DFT results

Zn$_{2}$SnO$_{4}$ (P$_{4122}$) with 1.56% of the O atoms replaced by H (7.7×10²⁰ cm⁻³), periodic neutral doping, mixed 3 Zn / 1 Sn neighbour shell, cell fixed at the r2SCAN lattice of the undoped host, site symmetry 1, no SOC by LAK on r2SCAN geometries (remark: not checked against measurements; the Fermi level is uncertain) => Fermi level above the conduction band edge 0.803 eV
R3m InGaZnO$_{4}$ with Ge substituted for 4% of the In atoms (4.9×10²⁰ cm⁻³), crystal with separate Ga and Zn layers, neutral dopants in a periodic supercell, undoped r2SCAN lattice parameters, without SOC by DFT-r2SCAN (remark: not checked against measurements) => Fermi level above the conduction band edge (undoped host with as many electrons in jellium) 0.789 eV
hydrogen-doped α-Ga$_{2}$O$_{3}$, R-3c, with H substituting for 1.04% of the O atoms (6.5×10²⁰ /cm³), neutral dopants in a periodic supercell, undoped r2SCAN lattice parameters, without SOC by LAK on r2SCAN geometries (remark: not checked against measurements; the Fermi level is uncertain) => Fermi level above the conduction band edge 0.786 eV
CdTe (F-43m) with I replacing 6.25% of the Te atoms (9.0×10²⁰ cm⁻³), periodic dopant array, charge state q = 0, cell fixed to the undoped r2SCAN+rVV10 lattice, no SOC by DFT-r2SCAN (remark: not checked against measurements) => Fermi level above the conduction band edge (undoped host with as many electrons in rigid bands) 1.141 eV, density of states at the Fermi level (undoped host with as many electrons in rigid bands) 5.1e+21 per eV per cm³
MgZnO$_{2}$ in space group Pmc2₁ doped to 1.3×10²¹ cm⁻³ with F on the O sublattice (3.12% of sites), ordered alloy, periodic array of neutral dopants, site beside 2 Mg and 2 Zn, at the undoped r2SCAN lattice, site symmetry m, no spin-orbit coupling by TASK on r2SCAN geometries (remark: not checked against measurements; another form is close in energy, and other methods may prefer it) => Fermi level above the conduction band edge 0.996 eV
Zn$_{2}$SnO$_{4}$ (P$_{4122}$) doped with 3.1×10^21 cm^-3 Ga on Zn sites (12.5% substitution), neutral dopants periodically arranged on sites of symmetry 2 with 6-fold oxygen coordination, undoped lattice constants from r2SCAN, SOC omitted by TASK on r2SCAN geometries (remark: not checked against measurements; another form is close in energy, and other methods may prefer it) => Fermi level above the conduction band edge (undoped host with as many electrons in jellium) 1.843 eV
I-doped ZnTe (F-43m, 6.25% of Te sites substituted, 1.1×10²¹ cm⁻³), periodic dopant array, charge state q = 0, cell fixed to the undoped r2SCAN+rVV10 lattice, no SOC by LAK on r2SCAN geometries (remark: not checked against measurements) => Fermi level above the conduction band edge (undoped host with as many electrons in rigid bands) 0.572 eV, density of states at the Fermi level (undoped host with as many electrons in rigid bands) 8.3e+21 per eV per cm³
I-doped ZnSe (F-43m, 6.25% of Se sites substituted, 1.4×10²¹ cm⁻³), neutral dopants in a periodic supercell, undoped r2SCAN lattice parameters, without SOC by TASK on r2SCAN geometries (remark: not checked against measurements) => Fermi level above the conduction band edge (undoped host with as many electrons in rigid bands) 1.207 eV, density of states at the Fermi level (undoped host with as many electrons in rigid bands) 6.3e+21 per eV per cm³
Te-doped InN (P63mc, 6.25% of N sites substituted, 2.0×10²¹ cm⁻³), neutral dopants in a periodic supercell, undoped r2SCAN lattice parameters, without SOC by DFT-r2SCAN (remark: not checked against measurements) => Fermi level above the conduction band edge (undoped host with as many electrons in rigid bands) 2.065 eV, density of states at the Fermi level (undoped host with as many electrons in rigid bands) 3e+21 per eV per cm³
C-doped BP (F-43m, 3.12% of B sites substituted, 1.3×10²¹ cm⁻³), neutral dopants in a periodic supercell, undoped r2SCAN lattice parameters, without SOC by LAK on r2SCAN geometries (remark: not checked against measurements) => Fermi level above the conduction band edge (undoped host with as many electrons in jellium) 0.297 eV
BAs (F-43m) with Te on 6.25% of the As sites (2.3×10²¹ cm⁻³), periodic array of neutral dopants, at the undoped r2SCAN lattice, no spin-orbit coupling by DFT-r2SCAN (remark: not checked against measurements) => Fermi level above the conduction band edge (undoped host with as many electrons in jellium) 0.442 eV
I-substituted 2H-MoTe$_{2}$ (P63/mmc, 2.08% of Te replaced, N_I = 5.4×10²⁰ cm⁻³), layered bulk crystal, periodic neutral dopants, pristine r2SCAN+rVV10 cell, no SOC by r2SCAN on r2SCAN+rVV10 geometries (remark: not checked against measurements) => Fermi level above the conduction band edge (undoped host with as many electrons in rigid bands) 0.126 eV, density of states at the Fermi level (undoped host with as many electrons in rigid bands) 7.8e+21 per eV per cm³
α-Ga$_{2}$O$_{3}$ (R-3c) with a 4.17% F fraction on the O sublattice (2.6×10²¹ cm⁻³), neutral dopants in a periodic supercell, undoped r2SCAN lattice parameters, without SOC by HSE06 on r2SCAN geometries (remark: not checked against measurements) => Fermi level above the conduction band edge (undoped host with as many electrons in rigid bands) 1.841 eV, density of states at the Fermi level (undoped host with as many electrons in rigid bands) 2.9e+21 per eV per cm³
In2O3 (Ia-3) with Se on 6.25% of the In sites (1.9×10²¹ cm⁻³), periodic array of neutral dopants, site beside 6 O, at the undoped r2SCAN lattice, site symmetry 1, no spin-orbit coupling by TASK on r2SCAN geometries (remark: not checked against measurements; another form is close in energy, and other methods may prefer it) => Fermi level above the conduction band edge (undoped host with as many electrons in jellium) 1.611 eV
R3m InGaZnO$_{4}$ with Ta substituted for 6.25% of the Zn atoms (7.7×10²⁰ cm⁻³), Ga/Zn layer-ordered crystal, periodic neutral dopants on C$_{s}$ sites, pristine r2SCAN cell, no SOC by LAK on r2SCAN geometries (remark: not checked against measurements) => Fermi level above the conduction band edge (undoped host with as many electrons in rigid bands) 1.702 eV, density of states at the Fermi level (undoped host with as many electrons in rigid bands) 2.7e+21 per eV per cm³
InAlP$_{2}$ in the P-4m2 structure with 3.12% substitution of Al by Si (3.4×10²⁰ cm⁻³), periodically doped ordered alloy, neutral impurities, r2SCAN cell parameters from before doping, excluding SOC by LAK on r2SCAN geometries (remark: not checked against measurements) => Fermi level above the conduction band edge (undoped host with as many electrons in rigid bands) 0.172 eV, density of states at the Fermi level (undoped host with as many electrons in rigid bands) 3.7e+21 per eV per cm³
InSb (F-43m) with Te replacing 6.25% of the Sb atoms (9.0×10²⁰ cm⁻³), periodic dopant array, charge state q = 0, cell fixed to the undoped r2SCAN+rVV10 lattice, no SOC by TASK on r2SCAN geometries (remark: not checked against measurements) => Fermi level above the conduction band edge (undoped host with as many electrons in rigid bands) 1.122 eV, density of states at the Fermi level (undoped host with as many electrons in rigid bands) 4.5e+21 per eV per cm³
Zn$_{2}$SnO$_{4}$ (P$_{4122}$) doped with 3.1×10^21 cm^-3 F on O sites (6.25% substitution), periodic neutral doping, mixed 3 Zn / 1 Sn neighbour shell, cell fixed at the r2SCAN lattice of the undoped host, site symmetry 1, no SOC by LAK on r2SCAN geometries (remark: not checked against measurements; another form is close in energy, and other methods may prefer it; the Fermi level is uncertain) => Fermi level above the conduction band edge 1.829 eV
BAs (F-43m) with S on 3.12% of the As sites (1.1×10²¹ cm⁻³), periodic array of neutral dopants, at the undoped r2SCAN lattice, no spin-orbit coupling by HSE06 on r2SCAN geometries (remark: not checked against measurements) => Fermi level above the conduction band edge (undoped host with as many electrons in jellium) 0.308 eV
InN (P63mc) with O on 1.39% of the N sites (4.5×10²⁰ cm⁻³), periodic array of neutral dopants, at the undoped r2SCAN lattice, no spin-orbit coupling by TASK on r2SCAN geometries (remark: not checked against measurements) => Fermi level above the conduction band edge (undoped host with as many electrons in jellium) 1.181 eV
chlorine-doped α-Ga$_{2}$O$_{3}$, R-3c, with Cl substituting for 1.04% of the O atoms (6.5×10²⁰ /cm³), neutral dopants in a periodic supercell, undoped r2SCAN lattice parameters, without SOC by TASK on r2SCAN geometries (remark: not checked against measurements) => Fermi level above the conduction band edge (undoped host with as many electrons in jellium) 0.825 eV
BN in the cubic F-43m structure with 1.56% of the N atoms replaced by O (1.3×10²¹ cm⁻³), neutral dopants in a periodic supercell, undoped r2SCAN lattice parameters, without SOC by LAK on r2SCAN geometries (remark: not checked against measurements) => Fermi level above the conduction band edge (undoped host with as many electrons in rigid bands) 0.467 eV, density of states at the Fermi level (undoped host with as many electrons in rigid bands) 4.5e+21 per eV per cm³
R3m InGaZnO$_{4}$ with Sb substituted for 4% of the Zn atoms (4.9×10²⁰ cm⁻³), Ga/Zn layer-ordered crystal, periodic neutral dopants on C$_{s}$ sites, pristine r2SCAN cell, no SOC by DFT-r2SCAN (remark: not checked against measurements) => Fermi level above the conduction band edge (undoped host with as many electrons in jellium) 0.789 eV
CdTe (F-43m) with I replacing 3.12% of the Te atoms (4.5×10²⁰ cm⁻³), periodic dopant array, charge state q = 0, cell fixed to the undoped r2SCAN+rVV10 lattice, no SOC by HSE06 on r2SCAN geometries (remark: not checked against measurements; the sampled k-points may miss some valleys) => Fermi level above the conduction band edge (undoped host with as many electrons in jellium) 1.051 eV